Zr3PdGa3 (C2/m) / r²SCAN / number of 4d electrons per zirconium atom in filled states 2.9 / zirconium 4d band centre (filled states only, Fermi level at zero) -1.66 eV / number of 4d electrons per palladium atom in filled states 9.2 / palladium 4d band centre (filled states only, Fermi level at zero) -3.72 eV / number of 4s electrons per gallium atom in filled states 1.1 / gallium 4s band centre (filled states only, Fermi level at zero) -6.69 eV